Pt3Se4Te2, Bi-for-Pt substitution (next to 3 Se and 3 Te) in a sheet, site fraction 1/9; DFT-LDA (remark: doubtful); electron affinity (EA): 4.97 eV
TiSnPtS6 [R3], sheet, 1 layer; HSE06+D3 (remark: doubtful); electron affinity (EA): 5.26 eV
AuAsO3(1 0 0) surface [C2/m, No. 12], 4.8 Å thick; HLE17; electron affinity (EA): 6.63 eV
ordered AlP0.8Sb0.2(1 0 0) surface [I-4, No. 82], 17.7 Å thick; DFT (PBEsol); electron affinity (EA): 4.53 eV
InAl4N2P3 [R3m], (11-20) surface, 3.6 Å film; DFT-LDA; electron affinity (EA): 3.88 eV
In2GaAs3(1 0 0) surface [Cmc21, No. 36], 4.1 Å thick; hybrid DFT (HSE06); electron affinity (EA): 3.22 eV
Sr2V2O7(1 1 0) surface [C2/m, No. 12], 17.6 Å thick; DFT (r2SCAN); electron affinity (EA): 2.78 eV
MgLa2MnO6(11-20) surface [R-3, No. 148], 11.0 Å thick; r2SCAN+rVV10; electron affinity (EA): 4.07 eV
ordered W0.5Mo0.5S1.5Se0.5, two-dimensional crystal; HISS (remark: doubtful); electron affinity (EA): 3.80 eV
ordered GaP0.5As0.5(0 1 0) surface [P21/m, No. 11], 9.8 Å thick; DFT (PBEsol); electron affinity (EA): 4.25 eV
CuNb2O6(1 0 0) surface [P-1, No. 2], 3.6 Å thick; DFT (r2SCAN) (remark: not the ground state); electron affinity (EA): 5.27 eV
CsPdBr3 [C2/c], (110) surface, 6.3 Å film; N12; electron affinity (EA): 3.76 eV
CdZn4Se4Te [Imm2], (010) surface, 6.2 Å film; DFT-LDA; electron affinity (EA): 4.09 eV
Mg2C3(0 0 1) surface [Pnnm, No. 58], 7.4 Å thick; DFT (r2SCAN); electron affinity (EA): 2.39 eV
CdNiF4(0 1 0) surface [Cmmm, No. 65], 10.4 Å thick; DFT (PBEsol); electron affinity (EA): 5.65 eV
layered perovskite K2NiF4(0 0 1) surface, 13.0 Å thick; DFT (PBEsol) (remark: not the ground state); electron affinity (EA): 3.20 eV
MgCu2Se2(11-20) surface [R-3m, No. 166], 11.7 Å thick; PBEsol+D3; electron affinity (EA): 4.07 eV
BaMgO2(1 0 0) surface [P4/nmm, No. 129], 11.8 Å thick; HISS; electron affinity (EA): 0.94 eV
SrCa2Te3(0 0 1) surface [Immm, No. 71], 13.6 Å thick; DFT (r2SCAN); electron affinity (EA): 2.90 eV
Sn2PtS4Se2, two-dimensional crystal; DFT (PBEsol) (remark: doubtful); electron affinity (EA): 4.88 eV
ZrTiSnS6, neutral Zr-on-Sn antisite defect in a sheet, 36 atoms per supercell; DFT (r2SCAN) (remark: doubtful); electron affinity (EA): 5.86 eV
CaCu2O3(1 0 0) surface [Pmmn, No. 59], 4.1 Å thick; DFT (PBEsol); electron affinity (EA): 4.50 eV
ordered InSe0.5S0.5 [Imm2, No. 44], two-dimensional crystal, 2 layers thick; HSE06+D3(BJ); electron affinity (EA): 4.32 eV
KGaH2(0 0 1) surface [Cmcm, No. 63], 9.0 Å thick; r2SCAN-L; electron affinity (EA): 2.26 eV